Calculated properties

Formula; Space group; System; Functional; Remark; Mean electron effective mass [m_e]; experiment
ordered W0.75Mo0.25O3; I4mm, No. 107; -0.75% (100) biaxial strain; GGA-PBEsol; doubtful; 0.23; -
Ga2InP3; P3m1, No. 156; +0.5% (0001) biaxial strain; GGA-PBEsol; -; 0.09; -
CdCa3Rb4Cl12; Im-3m, No. 229; -; GGA-PBEsol; -; 0.45; -
ordered Hf0.5Zr0.5S2; P-3m1, No. 164; -0.8% strain applied along the [1-100] axis; PBE+D3(BJ); doubtful; 0.55; -
TiSiO4; C2; +2% biaxial strain in the (010) plane; GGA-PBEsol; doubtful; 2.02; -
InScO3; R-3, No. 148; -; GGA-PBEsol; -; 0.44; -
SrPbZr2O6; I-42m; -; GGA-PBE; -; 0.48; -
SnSeO4; Pnma; -; GGA-PBE; -; 0.89; -
rhombohedral BaTiO3; R3m; -3% uniaxial strain along [0001]; PW91; doubtful: the result may have an error that comes from the set-up or the analysis; 1.40; BaTiO3 (P4mm): electron mass = 6.5 m_e (n-type)
α-Al2O3; R-3c, No. 167; -; GGA-PBEsol; -; 0.37; -
ZnSn2CdO4; P4mm, No. 99; pressure: 3 GPa; PBE+D3(BJ); doubtful: the gap is so narrow that the bands may be inverted; 0.51; -
Mg3Se2S; Cmc21, No. 36; -; PBE+D3(BJ); -; 0.20; -
SrSnTi2O6; P4/mmm; -; GGA-PBEsol; doubtful; 0.60; -
Sn3SO6; Cmcm, No. 63; pressure: 2 GPa; GGA-PBE; doubtful; 1.20; -
TlCl; Cmcm, No. 63; +0.5% (100) biaxial strain; GGA-PBE; doubtful; 0.30; unstrained TlCl (phase not stated): electron mass = 0.551 m_e (polaron mass, at 5 K or lower, cyclotron resonance)
Si3Ge3N8; Cc; -; r2SCAN+rVV10; -; 0.38; -